DFT results

According to r2SCAN with the gap of G0W0 from r2SCAN, with independent particles, K4Ba2Y2Se6IBr in Pm (gap: G0W0, wavelength: 193, period: 100, width: 30, height: 150) has an index of refraction of the film at 193 nm of 2.33 and an extinction coefficient k of the film at 193 nm of 0.96.

At the r2SCAN+rVV10 level, ordered MgSe0.5S0.5 in R-3m shows a total magnetic moment per atom of 0.0 Bohr magnetons per atom.

At the a fit to the RPA's screening (on r2SCAN's bands) level, ZnBe2O3 in I-4m2 shows a screening parameter μ of 1.50 Å⁻¹.

At the r2SCAN+U level, BiAlMoO6 in Pna2_1 shows a bulk modulus K of 131 GPa.

At the DD-r2SCANH with spin-orbit coupling level, RbCu2I2Br in Imm2 shows a DD-r2SCANH minimum direct gap minus fundamental gap of 0.00 eV.

At the r2SCAN+rVV10 level, HgSnAs2 in I-42d shows a formation energy of 0.0 eV per atom.

According to anisotropic Eliashberg theory in r2SCAN, ScMo2B4P in P-6m2 (spin-orbit: if heavy) has a r2SCAN superconducting critical temperature from the anisotropic Eliashberg equations with any spin–orbit coupling (SOC) correction applied of 8.4 K.

According to r2SCAN, ZrTa2O7 in C2 has a modulus of rigidity (G) of 57 GPa and a Young's modulus of 157 GPa.

According to HSE06, melilite-type La2Be2GeO7 has a theoretical smallest valence-to-conduction band separation at the same k-point of 6.01 eV, a theoretical band gap in the presence of spin-orbit coupling of 5.99 eV, a theoretical density of 5.48 g/cc and a ΔE vs. competing phases of -21 meV/atom.

According to Boltzmann equation in r2SCAN+U, Ni2FeF6 in Pbcn (remark: without scattering by spins) has a lattice thermal conductivity anisotropy κ_max/κ_min at room temperature (r2SCAN+U, BTE) of 1.33, a r2SCAN+U BTE phonon thermal conductivity κ_ph in the direction of poorest heat conduction at room temperature of 4.17 W m-1 K-1 and a r2SCAN+U direction-averaged lattice thermal conductivity κ_L at room temperature of 5.10 W m-1 K-1.

According to r2SCAN, the (110) surface of MgNi in P4/mmm (no spin) has a work function of 3.9 eV.

At the r2SCAN level, the (121) surface plane of TiV2B4 in Immm shows a work function of 4.6 eV.

According to r2SCAN+rVV10, K2Cu3Se3 in P6_3/mcm has a formation energy of -0.6 eV per atom.

At the r2SCAN level, the (010) surface plane of LiGa2 in Cmmm shows a work function of 3.8 eV.

At the r2SCAN level, LaCuSi2 in Cmcm shows a formation energy of -0.6 eV per atom.

According to HSE06, ZnInNS in R3m has a theoretical smallest valence-to-conduction band separation at the same k-point of 0.85 eV.

At the r2SCAN+rVV10 level, the (10-12) surface of NaPbP in P63mc (remark: perhaps lowered by a distortion) shows a surface energy σ of 0.6 J/m^2.

According to r2SCAN+rVV10, the (320) surface plane of MgGaAsTe in Pca2_1 has a surface energy σ of 0.6 J/m^2.

At the HSE06 level, LiBiTe2 in Fdd2 shows a theoretical E_gap of 0.9 eV.

According to PBEsol, monoclinic lanthanum tantalate (temperature: 600) has a κ_L in the highest-conductivity direction (BTE, PBEsol, 600 K) of 2.48 W m-1 K-1, an average κ_L at 600 K without isotope scattering (PBEsol, phonon BTE) of 1.85 W m-1 K-1, a PBEsol-BTE ratio of four-phonon to total scattering for heat-transporting modes at T = 600 K of 16.0 %, a thermal-conductivity-weighted median phonon mean free path Λ_50 at 600 K (Boltzmann transport, PBEsol) of 4.3 nm, a PBEsol lattice thermal conductivity κ_a at T = 600 K from the Peierls–Boltzmann equation of 1.39 W m-1 K-1 and a BTE-calculated LTC parallel to the b axis at 600 K using the PBEsol functional of 1.68 W m-1 K-1.

At the r2SCAN level, the (116) surface plane of V2Mn5Co2Al3 in I-4m2 shows a surface energy σ of 2.1 J/m^2.

According to r2SCAN+rVV10, Ge2SiI6 in R-3 has a total magnetic moment per atom of 0.0 Bohr magnetons per atom.

According to HSE06, Cu2HgSiTe4 in Pmn21 has a theoretical smallest valence-to-conduction band separation at the same k-point of 0.97 eV.

At the r2SCAN level, TaNbNi6 in Pmm2 shows a formation energy of -0.3 eV per atom.